Calculated properties

Within LDA, LiNbO3-type ZnGeO₃ in R3c, no. 161 is found to have an orientationally averaged effective hole mass (harmonic average) of 2.516 m_e. Within LDA, Al₅P₂As₂Sb in R3m, no. 160 is found to have an orientationally averaged effective hole mass (harmonic average) of 0.280 m_e.